Simulation summary

Within DFT (LDA), an AlGaN<sub>2</sub>(11-20) slab (space group P3m1) (6.3 Å film) is found to have an E<sub>vac</sub> − E<sub>CBM</sub> of 4.0 eV. a sphalerite zinc telluride(110) slab (10.7 Å film) was studied in SCAN, where its E<sub>vac</sub> − E<sub>CBM</sub> equals 3.3 eV. Experimentally, ZnTe (F-43m) has an electron affinity of 3.5 eV (approximate value). Within SCAN, the (010) surface of In2AlPAs2 (space group Imm2) (6.2 Å film) is found to have an E<sub>vac</sub> − E<sub>CBM</sub> of 4.4 eV. The (10-10) surface of wurtzite ZnS (space group P63mc) (13.0 Å film) was studied in revPBE+D3, where its E<sub>vac</sub> − E<sub>CBM</sub> equals 3.3 eV. When ZnS (cubic, F-43m) is measured, the electron affinity is 3.9 eV (298 K). Within DFT (r2SCAN), a free-standing 2D crystal of SeTeW (space group P6<sub>3</sub>mc) (4 layers) (remark: doubtful) is found to have an E<sub>vac</sub> − E<sub>CBM</sub> of 5.5 eV. The (001) surface of rock-salt KCl (space group Fm-3m) (6.2 Å film) was studied in PBE0@PBE, where its E<sub>vac</sub> − E<sub>CBM</sub> equals 0.7 eV. In experiments on KCl (Fm-3m), the electron affinity is 0.4 eV. The (010) surface of diniobium pentoxide (Nb<sub>2</sub>O<sub>5</sub>) (space group Pmmn) (12.9 Å film) was studied in r2SCAN+rVV10, where its E<sub>vac</sub> − E<sub>CBM</sub> equals 4.4 eV. Experimentally, Nb2O5 (phase not stated) has an electron affinity of 4.33 eV. Within revTPSS, a w-indium mononitride(11-20) slab (9.0 Å film) is found to have an E<sub>vac</sub> − E<sub>CBM</sub> of 4.9 eV. Measurements on InN (P63mc) find an electron affinity of 5.8 eV (approximate value). Within PBE0@PBE, a MgO<sub>3</sub>Sn<sub>2</sub>(010) slab (space group P2<sub>1</sub>/m) (8.0 Å film) is found to have an E<sub>vac</sub> − E<sub>CBM</sub> of 2.5 eV. A free-standing 2D crystal of SSeW (space group R3m) (2 layers) was studied in PBE+D3(BJ) (remark: doubtful), where its E<sub>vac</sub> − E<sub>CBM</sub> equals 3.3 eV. Within DFT (PBE), the (001) surface of ZrTiO4 (space group P2/c) (10.3 Å film) is found to have an E<sub>vac</sub> − E<sub>CBM</sub> of 3.9 eV. A (110) film of HgTe (about 12 Å thick, with Se for the outermost Te) was studied in HSE06@PBE, where its E<sub>vac</sub> − E<sub>CBM</sub> equals 4.7 eV.